Calculated properties

| Compound | Symmetry | Method | Result | lab value |
|---|---|---|---|---|
| CoSbO4 | I41md | r2SCAN+U | ρ 6.27 g/cm3 | - |
| Cu7 O12 Sr1 | Im-3, No. 204 | r²SCAN | ρ 6.29 g/cm3; energy relative to competing phases 58 meV per atom; atomisation energy per atom 4.00 eV atom⁻¹; DOS at the Fermi level 0.40 per eV per atom | - |
| F1 O2 V1 | P2_12_12_1, No. 19 | r2SCAN+rVV10 | ρ 3.59 g/cm3; energy relative to competing phases 59 meV per atom; atomisation energy per atom 5.49 eV atom⁻¹ | - |
| Al2 Ga1 In1 Sb4 | I-4, No. 82 | r²SCAN | ρ 4.92 g/cm3; atomisation energy per atom 3.07 eV atom⁻¹ | - |
| Cu1 Sb1 Sr4 Te3 | P6_3/mmc, No. 194 | r2SCAN+rVV10 | ρ 5.14 g/cm3; energy relative to competing phases 12 meV per atom; atomisation energy per atom 4.09 eV atom⁻¹ | - |
| Cu2 O5 Sc2 | Pna2_1, No. 33 | r2SCAN+U | ρ 4.89 g/cm3; energy relative to competing phases 27 meV per atom | - |
| Au4 Pt5 | I4/mmm, No. 139 | r²SCAN | ρ 20.07 g/cm3; energy relative to competing phases 52 meV per atom; atomisation energy per atom 4.63 eV atom⁻¹; DOS at the Fermi level 0.63 per eV per atom | - |
| Ag5 Bi4 S5 Se4 | I4/mmm, No. 139 | r2SCAN+rVV10 | ρ 7.53 g/cm3; atomisation energy per atom 3.14 eV atom⁻¹; DOS at the Fermi level 0.381 per eV per atom | - |
| Cr1 Ir1 O48 Sr6 Ti5 V11 | P1, No. 1 | r²SCAN | ρ 3.78 g/cm3; energy relative to competing phases 14 meV per atom; atomisation energy per atom 6.04 eV atom⁻¹ | - |
| Co2Ni2Pt5 | P4/mmm | r²SCAN | ρ 16.48 g/cm3; energy relative to competing phases 14 meV per atom; atomisation energy per atom 5.37 eV atom⁻¹; DOS at the Fermi level 0.81 per eV per atom | - |
| O2 Sb5 Tl13 | P2/c, No. 13 | r2SCAN+rVV10 | ρ 9.81 g/cm3; energy relative to competing phases 60 meV per atom; atomisation energy per atom 2.72 eV atom⁻¹; DOS at the Fermi level 0.31 per eV per atom | - |
| Fe1 Si1 | Pnma, No. 62 | r²SCAN | ρ 5.79 g/cm3; energy relative to competing phases 99 meV per atom; atomisation energy per atom 4.84 eV atom⁻¹; DOS at the Fermi level 0.50 per eV per atom | Fe1 Si1 (P213): density = 6.16 g/cm³ (X-ray) |
| Cr1 Ga3 N4 O8 Zn8 | P1, No. 1 | r²SCAN | ρ 5.72 g/cm3; energy relative to competing phases 68 meV per atom; atomisation energy per atom 4.00 eV atom⁻¹; DOS at the Fermi level 0.03 per eV per atom | - |
| Ba8 Hf6 O19 | P4/mmm, No. 123 | r²SCAN | ρ 7.69 g/cm3; energy relative to competing phases 14 meV per atom; atomisation energy per atom 6.77 eV atom⁻¹; DOS at the Fermi level 0.03 per eV per atom | - |
| Al3 Cd1 Ga35 N39 | R3, No. 146 | r²SCAN | ρ 5.94 g/cm3; energy relative to competing phases 40 meV per atom; atomisation energy per atom 4.49 eV atom⁻¹; DOS at the Fermi level 0.15 per eV per atom | - |
| Si2 Te1 Ti4 | Cmce, No. 64 | r²SCAN | ρ 5.34 g/cm3; energy relative to competing phases 26 meV per atom; atomisation energy per atom 5.13 eV atom⁻¹; DOS at the Fermi level 0.61 per eV per atom | - |
| T2-MgAl2C2 | P-3m1 | r²SCAN | ρ 2.98 g/cm3; energy relative to competing phases -35 meV per atom; atomisation energy per atom 5.01 eV atom⁻¹ | - |
| Lu1 Te2 | P-3m1, No. 164 | vdW-DF-cx | ρ 7.65 g/cm3; energy relative to competing phases 172 meV per atom; DOS at the Fermi level 0.71 per eV per atom | - |
| Na4 S20 W5 | P1, No. 1 | r2SCAN+rVV10 | ρ 4.06 g/cm3; atomisation energy per atom 4.45 eV atom⁻¹ | - |
| Sc5NSe5 | C2/m | GGA-PBEsol | ρ 4.89 g/cm3; energy relative to competing phases 155 meV per atom; DOS at the Fermi level 0.46 per eV per atom | - |
| Cu1 Mo1 O4 | P4_2/m, No. 84 | r2SCAN+U | ρ 2.73 g/cm3; energy relative to competing phases 73 meV per atom | - |
| C5 Pa1 Sc5 | Cm, No. 8 | r²SCAN | ρ 5.17 g/cm3; energy relative to competing phases 19 meV per atom; atomisation energy per atom 6.48 eV atom⁻¹ | - |
| Hf1 S2 Si1 Ti1 | P4/nmm, No. 129 | r²SCAN | ρ 6.39 g/cm3; energy relative to competing phases 66 meV per atom; atomisation energy per atom 5.68 eV atom⁻¹; DOS at the Fermi level 0.38 per eV per atom | - |
| Nb5Se8 | C2/m | r2SCAN+rVV10 | ρ 6.73 g/cm3; energy relative to competing phases 36 meV per atom; atomisation energy per atom 5.28 eV atom⁻¹; DOS at the Fermi level 0.28 per eV per atom | - |
| Sr3WO6 | P21/c | r²SCAN | ρ 6.11 g/cm3; energy relative to competing phases 6 meV per atom; atomisation energy per atom 6.02 eV atom⁻¹ | - |
| Hf7 O16 Sn1 | P1, No. 1 | r²SCAN | ρ 9.68 g/cm3; energy relative to competing phases 19 meV per atom; atomisation energy per atom 7.43 eV atom⁻¹ | - |
| Cu4 O5 S4 Sr3 Tc2 | C2/m, No. 12 | r²SCAN | ρ 5.53 g/cm3; energy relative to competing phases 69 meV per atom; atomisation energy per atom 4.83 eV atom⁻¹ | - |
| Pt2GaGeSe8 | C2/m | r2SCAN+D4 | ρ 7.62 g/cm3; energy relative to competing phases 53 meV per atom; DOS at the Fermi level 0.33 per eV per atom | - |
| Na2 O7 W2 | Cmce, No. 64 | r²SCAN | ρ 5.53 g/cm3; energy relative to competing phases -3 meV per atom; atomisation energy per atom 5.79 eV atom⁻¹ | - |
| C3 Cr4 N1 | Fmm2, No. 42 | r²SCAN | ρ 6.62 g/cm3; energy relative to competing phases 112 meV per atom; atomisation energy per atom 5.30 eV atom⁻¹; DOS at the Fermi level 0.28 per eV per atom | - |
| O25 Ti4 W6 | Cmcm, No. 63 | r2SCAN+U | ρ 4.70 g/cm3; energy relative to competing phases 63 meV per atom | - |
| Al5 Ir2 Ni5 Si3 | R3m, No. 160 | r²SCAN | ρ 7.91 g/cm3; energy relative to competing phases 54 meV per atom; atomisation energy per atom 5.27 eV atom⁻¹; DOS at the Fermi level 0.30 per eV per atom | - |